Simulation summary

Task: estimate the DFT (r2SCAN) result for In2STe2 in Imm2.
Answer: density 5.043 g/cm³, mean distance to the nearest neighbour 2.582 Å, lattice constant a 4.395 Å, lattice constant b 12.79 Å, lattice constant c 6.055 Å and mean distance from the In site to its first shell of neighbours 2.422 Å

Task: estimate the HSEsol result for NiPtAs2 in P-3m1.
Answer: theoretical band gap 0.0 eV

Task: estimate the PBEsol on HSE06 bands + SOC result for HInO2 in R3m.
Answer: electron mobility at 300 K (mean over directions) 127.7 cm²/(V s), electron mobility at 300 K (in the basal plane) 142.9 cm²/(V s) and electron mobility at 300 K (along c) 97.31 cm²/(V s)

Q: What does DFT-PBEsol give for PdCuSbO in P4/nmm (on the lattice of PdCuAsO)?
A: The density of states within about 0.2 eV of the Fermi level is 0.408 states/eV per atom.